Calculated properties

According to rev-vdW-DF2, the MoSi<sub>2</sub>(110) surface step CH<sub>3</sub>I(a) → CH<sub>3</sub>(a) + I(a) (tetragonal phase, Mo/Si-terminated) has a stretched C-I bond length in the TS geometry (bond breaking) of 2.73 Å, a magnitude of the TS imaginary frequency with the slab atoms held fixed of 305 cm-1, a transition-state net Bader charge of the adsorbate of -0.32 e and a zero-point energy correction to the forward activation energy of -0.09 eV. At the rev-vdW-DF2 level, CH<sub>3</sub>CH<sub>2</sub>I* dissociation to C<sub>2</sub>H<sub>5</sub>* + I* on C<sub>6</sub>H<sub>6</sub>/Mo(110) with 1.7 C<sub>6</sub>H<sub>6</sub> species/nm² (surface cell area 1.75 nm²) (remark: further bonds break past the saddle) shows a stretched C-I bond length in the TS geometry (bond breaking) of 2.67 Å, a magnitude of the TS imaginary frequency with the slab atoms held fixed of 29 cm-1, a transition-state net Bader charge of the adsorbate of -0.45 e and a zero-point energy correction to the forward activation energy of -0.07 eV.